Simulation summary

Formula & Space group & System & Method & Remark & Result & expt. \\
\hline
Ta2NbC3 & P-6m2 & - & PET-OMat-S (machine-learned potential) & - & min. optical phonon freq. at Γ (imag. as negative) 80.18 cm^-1 & - \\
GaAlSb2 & P-4m2 & -3% biaxial strain in the (001) plane & GGA-PBE & - & min. optical phonon freq. at Γ (imag. as negative) 55.48 cm^-1 & - \\
TaTe2 (tantalum ditelluride) & - & free-standing 2D crystal & DFT-LDA & - & min. optical phonon freq. at Γ (imag. as negative) 97.10 cm^-1 & - \\
Na3CuCl4 & P-43m & - & PW91 & - & min. optical phonon freq. at Γ (imag. as negative) 22.32 cm^-1 & - \\
Nb3CP2 & P-3m1 & - & MACE-MPA-0 (machine-learned potential) & - & min. optical phonon freq. at Γ (imag. as negative) 38.11 cm^-1 & - \\
ordered MgS0.5Se0.5 & P-4m2 & - & MACE-MPA-0 (machine-learned potential) & - & min. optical phonon freq. at Γ (imag. as negative) 102.4 cm^-1 & - \\
Bi4Se3Te3 & Pm & - & MACE-MPA-0+D3(BJ) (machine-learned potential) & - & min. optical phonon freq. at Γ (imag. as negative) 14.50 cm^-1 & - \\
fluorite-type PtIn2 & - & using the PtSn2 cell parameters & GGA-PBE & - & min. optical phonon freq. at Γ (imag. as negative) 115.2 cm^-1 & - \\
TaCrN2 & P-6m2 & - & PET-OMat-S (machine-learned potential) & not the ground state & min. optical phonon freq. at Γ (imag. as negative) 178.7 cm^-1 & - \\
ordered Sc0.5In0.25Al0.25N & C2/m & - & GGA-PBEsol & - & min. optical phonon freq. at Γ (imag. as negative) 152.0 cm^-1 & - \\
ordered Si0.5Ge0.5 & Imm2 & - & GFN1-xTB (tight binding) & - & min. optical phonon freq. at Γ (imag. as negative) 81.54 cm^-1 & - \\
AlAsO4 (aluminum arsenate) & P3221 & using the AlPO4 cell parameters & GGA-PBEsol & - & min. optical phonon freq. at Γ (imag. as negative) 48.71 cm^-1; direction-averaged optical dielectric constant 2.834; directionally averaged long-wavelength refractive index 1.683; ne − no 0.013 & unstrained AlAsO4 (trigonal, P3121): refractive index 1.596 (at 589.6 nm) \\
breithauptite (NiSb) & P63/mmc & -1% uniaxial strain along [0001] & r²SCAN & - & min. optical phonon freq. at Γ (imag. as negative) 129.9 cm^-1 & - \\
Ge7C & P3m1 & - & GFN1-xTB (tight binding) & - & min. optical phonon freq. at Γ (imag. as negative) 35.35 cm^-1 & - \\
β-lithium nitride & - & +2.25% equibiaxial strain in (10-10), other strain components zero & DFT-LDA & - & min. optical phonon freq. at Γ (imag. as negative) 224.5 cm^-1; direction-averaged optical dielectric constant 5.410; directionally averaged long-wavelength refractive index 2.326 & unstrained Li3N (P6/mmm): refractive index 2.12 (at 589 nm, only one index listed) \\
RuNbN2 & P4/mmm & P = 9 GPa & PET-MAD-S 1.6 (machine-learned potential) & - & min. optical phonon freq. at Γ (imag. as negative) -225.7 cm^-1 & - \\
TaNi3GeSi3 & Pm & - & MACE-MPA-0 (machine-learned potential) & doubtful: it relaxed to a cell whose proportions differ from the given one's by over 8% & min. optical phonon freq. at Γ (imag. as negative) 94.00 cm^-1 & - \\
CuW & P4/mmm & - & GGA-PBEsol & - & min. optical phonon freq. at Γ (imag. as negative) 155.2 cm^-1 & - \\
Cu2InScO4 & P-3m1 & - & MACE-MPA-0 (machine-learned potential) & - & min. optical phonon freq. at Γ (imag. as negative) 36.12 cm^-1 & - \\
3R-tungsten disulfide & R3m & - & PBE+D3(BJ) & - & min. optical phonon freq. at Γ (imag. as negative) 295.9 cm^-1 & - \\
ordered Hf0.5Zr0.5Se2 & I-4m2 & uniaxially strained by -1.5% along [001] & PET-OMat-S+D3(BJ) (machine-learned potential) & - & min. optical phonon freq. at Γ (imag. as negative) 33.19 cm^-1 & - \\
TlAlPAs & Pmm2 & - & PET-OMAD-S (machine-learned potential) & - & min. optical phonon freq. at Γ (imag. as negative) 59.42 cm^-1 & - \\
Ni4CuAl5 & P4/m & - & SevenNet-0 (machine-learned potential) & - & min. optical phonon freq. at Γ (imag. as negative) 70.59 cm^-1 & - \\
Re2SeMoO12 & P4mm & - & SevenNet-0 (machine-learned potential) & - & min. optical phonon freq. at Γ (imag. as negative) -393.9 cm^-1 & - \\